Computed values

At the r²SCAN level, tetragonal BaIr4Ge6 (I-42m) shows a formation energy of -0.41 eV per atom. According to WC, tetragonal BaPd4Ge4 (I4/m) (remark: doubtful: it includes the strain energy of another functional's geometry) has a formation energy of -0.55 eV per atom.